Computed values

HSE06 hybrid DFT run on NdSbO4 in P21/c finished: density ρ = 6.89 g/cm3, energy above the lowest-energy combination of other phases = -54 meV per atom
r2SCAN meta-GGA run on Ca13Hg2 in P-1 finished: density ρ = 2.62 g/cm3, cohesive energy (E_coh) = 2.01 eV per atom